Computed values

With rMS-RPBEl, we obtain for TlCdRhF6 (P312, #149) a formation energy of -1.72 eV per atom.
With DFT (PBEsol), we obtain for Li3CaRu2Ga6 (R3m, #160) a formation energy of -0.34 eV per atom.